First-principles data

Within DFT (PBE), hexagonal Li₅Zn [P-62m] is found to have a speed of sound (shear waves, polycrystal) of 2.339 km/s and an elastic Debye temperature θD of 300.6 K.
Within rev-vdW-DF2, a 2D sheet of monoclinic GeP (2-layer slab) is found to have a reciprocal of the direction-averaged inverse hole effective mass of 0.556 m0.